With r2SCAN, we obtain for LiCoNi in P-3m1 (remark: the magnetic order is undecided) a magnetization M of 0.00 μ_B/atom. Calculations on the (100) face of Y3Ni2RhSb3 in Pnma (spin polarisation off) with r2SCAN (remark: perhaps lowered by a distortion) yield a surface energy σ of 1.26 J m⁻². Calculations on KCaInI4 in Pnma with r2SCAN yield a mean atomic volume of 42.8 Å3/atom. Calculations on Zn16ReP7N24 in Pm with r2SCANh yield a magnetization M of 0.00 μ_B/atom. With r2SCAN, we obtain for Sr7LaMnNb15O48 in P1 a formation enthalpy of -3.10 eV atom⁻¹. Calculations on SrCd2As2 in Pnma with r2SCAN+rVV10 yield a crystal density of 5.99 g cm⁻³, an energy relative to competing phases of 108 meV per atom and a crystal binding energy relative to isolated atoms of 2.82 eV atom⁻¹. Calculations on Li2CoRuSb2 in P-4m2 with PBEsol yield a crystal density of 6.66 g cm⁻³, an energy relative to competing phases of 59 meV per atom and a DOS at E_F of 0.28 per eV per atom. With r2SCAN+U, we obtain for wilhelmkleinite (ZnFe2(AsO4)2(OH)2) a magnetization M of 0.00 μ_B/atom. With HSE06 (on a learned potential's structures, which DFT didn't relax again where its forces were small, with any size correction from that potential's own relaxations, and in HSE06's lattice), we obtain for Ba3NdInO6 in R-3c (ion: H, by: interstitial, directions: 1) a HSE06 diffusion barrier for interstitial hydrogen along the most favourable path of 0.36 eV. Calculations on the (0001) surface of Mg2(O2)Cl2 in P-3m1 with r2SCAN+rVV10 yield an ionization potential (IP) of 8.13 eV. With r2SCAN+U+rVV10, we obtain for Cr5Si2O12 in P-1 a G of 54 GPa and an elastic modulus (E) of 134 GPa. Calculations on IrPd8Au3Sb12 in P-31m with r2SCAN yield a mean atomic volume of 21.3 Å3/atom.